Calculated properties

formula  case  functional  remark  result
W(110)-(2×1)-O surface (0.5 ML, threefold hollow sites)  reaction SiH3(NiPr2) → SiH3* + NiPr2* (dissociative adsorption), periodic surface cell, 1.13 nm²  r²SCAN+rVV10  not checked against measurements  reactant adsorption energy (negative if bound) -1.14 eV; reaction energy ΔE, separated reactants → product -0.34 eV; E(product, best site found) − E(separated reactants) -1.58 eV
otherwise clean (110)-oriented InSb surface  reaction AsH3(g) + Cl* → AsH2* + HCl(g) (exchange with a surface group; the molecule's H atom bonds to the surface group's Cl atom, and the rest of the molecule stays on the surface) at a surface In atom, adjacent Sb-H group, surface supercell of 1.80 nm²  rev-vdW-DF2//r²SCAN+rVV10  not checked against measurements  reactant adsorption energy (negative if bound) -0.53 eV; energy change on going from the separated reactants to the separated products 0.50 eV; ΔE$_{rxn}$ from the separated reactants to the adsorbed products, prior to desorption 0.33 eV; desorption energy of the gas-phase product 0.17 eV
AlN(10-10), with one NH2 on each top Al and one H on each top N  reaction N-H* + ZrCl4 → N-ZrCl3* + HCl (first ligand exchange), 0.93 nm² cell  HSE06-D3(BJ)//r²SCAN+rVV10  not checked against measurements  E$_{ads}$ before reaction (negative = bound) -2.36 eV
α-cristobalite SiO$_2$(101) slab terminated by 4.9 single Si–OH groups per nm² of surface  etch step (*O)ZrF3 + HCl(g) → *OH + ZrClF3(g) (HCl breaking the last Zr-O back bond; once the site has reacted with 2 HF; Zr in place of the reacting Si atom; the site also has a dative bond to *OH), supercell cross-section 1.63 nm²  r²SCAN+rVV10  not checked against measurements  E$_{ads}$ of the reactant (negative if bound) -0.38 eV; ΣE(isolated products) − ΣE(isolated reactants) 1.10 eV; energy of reaction for the most favourable site examined, with reactants and products at infinite separation 1.00 eV; ΔE (separated reactants → adsorbed products) -0.39 eV; desorption energy E$_{des}$ of the volatile product 1.48 eV
fluorinated α-Al$_2$O$_3$(0001) with 10.2 F/nm²  ligand transfer F* + AlCl(CH3)2 → CH3* + AlFCl(CH3), which hands CH3 to a top Al atom (originally bonded to 2 O and 2 F; already with 1 CH3 in place of as many F), 1.37 nm^2 surface supercell  HSE06-D3(BJ)//r²SCAN+rVV10  not checked against measurements; the starting surface has a lower form  reactant adsorption energy before reaction (negative means binding) -1.71 eV; ΔE$_{rxn}$ (separated reactants → adsorbed products, before desorption) -0.34 eV
(2×2) reconstruction of clean GaAs(111)B  reaction HCl(g) → Cl* + H* (dissociative adsorption) at two atoms of one trimer (bare As and bare As), periodic surface cell, 1.66 nm²  r²SCAN+rVV10  not checked against measurements  reactant adsorption energy (negative if bound) -0.33 eV; reaction energy ΔE, separated reactants → product 1.02 eV; E(product, best site found) − E(separated reactants) 1.02 eV
H-terminated Ge(111) (one H per surface Ge atom)  etch step (*Ge)SiH(OH)2 + H2O(g) → *GeH + SiH(OH)3(g) (H2O breaking the last Si-Ge back bond), supercell cross-section 1.25 nm²  HSE06-D3(BJ)//r²SCAN+rVV10  not checked against measurements  E$_{ads}$ of the reactant (negative if bound) -0.40 eV; ΣE(isolated products) − ΣE(isolated reactants) -0.54 eV; ΔE (separated reactants → adsorbed products) -0.84 eV; desorption energy E$_{des}$ of the volatile product 0.30 eV
bare wurtzite ZnO(10-10)  reaction InMe3 → InMe2* + Me* (dissociative adsorption), 1.34 nm² cell  RPBE//r²SCAN+rVV10  not checked against measurements  reactant adsorption energy (negative if bound) -0.66 eV; reaction energy ΔE, separated reactants → product -0.58 eV
clean GaSb (110)  reaction CBr4(g) → CBr3* + Br* (dissociative adsorption; CBr3 goes to the Sb atom and Br to the Ga atom) at two bonded surface atoms (bare Ga and bare Sb), periodic surface cell, 1.58 nm²  rev-vdW-DF2//r²SCAN+rVV10  not checked against measurements  reactant adsorption energy (negative if bound) -0.56 eV; reaction energy ΔE, separated reactants → product -2.14 eV
(2×1) dimer reconstruction of silicon (100) bearing one chemisorbed hydrogen atom on each dimer atom  reaction Si-H* + SiMe3(NHSiMe3) → Si-NHSiMe3* + SiHMe3 (ligand's swap with surface hydrogen), slab area 1.18 nm² per cell  HSE06-D3(BJ)//r²SCAN+rVV10 with a ωB97M-V cluster correction  not checked against measurements  E$_{ads}$ before reaction (negative = bound) -0.61 eV; final-state energy with the by-product desorbed, referenced to the isolated reactants -0.10 eV; energy of the adsorbed products relative to the separated reactants, prior to desorption -0.55 eV; E$_{des}$ of the gas-phase product 0.46 eV
pristine rutile SnO$_2$(110)  etch step NF3(g) → 2 F (each on 1 Sn) + NF (on 1 O) (NF3 breaking its N-F bond), supercell cross-section 1.29 nm²  rev-vdW-DF2//r²SCAN+rVV10  not checked against measurements; sensitive to the slab's thickness  E$_{ads}$ of the reactant (negative if bound) -0.34 eV; ΔE (separated reactants → product) -3.24 eV
(10$\bar{1}$0) surface of β-Si$_3$N$_4$ terminated by NH$_2$ (4.5 nm⁻²) and NH (4.5 nm⁻²)  etch step (*N)2Si(OH)2 + H2O(g) → (*N)Si(OH)3 + *NH (H2O breaking the Si-N back bond; once the site has reacted with 1 H2O), supercell cross-section 1.32 nm²  rev-vdW-DF2//r²SCAN+rVV10  not checked against measurements  E$_{ads}$ of the reactant (negative if bound) -0.63 eV; ΔE (separated reactants → product) -0.11 eV; E(product) − E(separated reactants) at the best site found -0.39 eV